When a (01-18)-oriented epsilon-Hf3N2 surface is calculated with r2SCAN, the specific surface energy is 2.22 J m⁻².
When Bi2O3 (space group P-421c, tetragonal) is calculated with QSGW with the vertex, the quasiparticle band gap from QSGW including vertex corrections is 3.56 eV and the minimum vertical gap Eg,dir at the vertex-corrected QSGW level is 3.56 eV. Measurements on it find a band gap of 2.58 eV (β, indirect) and a band gap of 2.58 eV (β, tetragonal).